Calculated properties

Crystal; Space group; Case; Method; Result
As5BGa4; R3m; -1% uniaxial strain along [11-20]; PBEsol; "strain energy per atom 0.731 meV per atom; axial stress under uniaxial loading (tensile positive) -1.160 GPa"
RbScTe2; P63/mmc; -0.8% biaxial strain in the (0001) plane; PET-OMAD-S (machine-learned potential); "strain energy per atom 0.769 meV per atom; mean in-plane stress σ∥ (positive = tensile) -0.472 GPa"
rhombohedral aluminium carbide; -; +2.4% uniaxial strain along [11-20], other dimensions held; PBEsol; "strain energy per atom 6.439 meV per atom; axial stress under uniaxial loading (tensile positive) 7.350 GPa"
ordered Mg0.8Zn0.2O; R-3m; -1.6% biaxial strain in the (0001) plane; PET-OMAD-S (machine-learned potential); "strain energy per atom 6.160 meV per atom; mean in-plane stress σ∥ (positive = tensile) -6.645 GPa"